N$_2$H$_4$/H(1 ML, fcc)/Ru(0001), non-dissociative adsorption, θ = 0.99 nm⁻²; RPBE; shortest N_ads–Ru_surf bond distance 2.57 Å